Formula, Space group, System, Theory, Remark, Result
In1 La1 Se2 Te1 Zn1, #6, -, DD-r2SCANH, -, theoretical E_g 1.69 eV
MgCuP, P4/nmm, -, HSE06, -, cell volume per atom 15.1 Å3/atom
Ag2 Nb1, #71, -, PBEsol, -, electronic DOS in a window of about ±0.2 eV centered on the Fermi energy 0.488 states/eV per atom; mean Fermi velocity ⟨v_F⟩ 3.902 10⁵ m/s; arithmetic mean of the Voigt and Reuss shear moduli 36.02 GPa; Young's modulus E in the Hill approximation 100.4 GPa; Poisson's ratio (Hill) 0.394; aggregate compressional wave velocity V_P 4.485 km s⁻¹
Np, #129, ε_biax = +2.4% in the (001) plane, WC, -, electronic DOS in a window of about ±0.2 eV centered on the Fermi energy 2.555 states/eV per atom; mean Fermi velocity ⟨v_F⟩ 1.827 10⁵ m/s
Cl4 O2 Pu1 Rb2, #12, -, PBEsol+U, -, max. atomic spin moment m_s 2.358 Bohr magnetons
Ru1 Ta6 Zr1, #139, with the lattice vectors of Ta6VRu, r2SCAN, -, theoretical E_g 0.00 eV
Ag1 Au1 Cs2 Se2, #187, with the lattice vectors of Cs2AgAuTe2, LDA+SOC, doubtful: so small a gap may close between the k-points, theoretical E_g 0.10 eV
Al5 Ga2 P7, #160, -, PET-OMat-S (machine-learned potential), -, arithmetic mean of the Voigt and Reuss shear moduli 48.29 GPa; Young's modulus E in the Hill approximation 120.6 GPa; stiffness matrix element C11 153.1 GPa; stiffness matrix element C12 48.40 GPa; stiffness matrix element C13 38.98 GPa; stiffness matrix element C33 161.8 GPa